{"formula": "Ir self-diffusion along the coincidence interface of Ir(111) with Ti-terminated TiN(111)", "case": "matched at 16:13 surface cells, rotated by 13.9°, TiN strained by 0.8% and 0.8%", "xc": "r²SCAN", "remark": "this method missed its lab check; an idealized interface; metastable, as the host can rebuild around the defect", "E_f(V_Ir) [eV]": 1.19}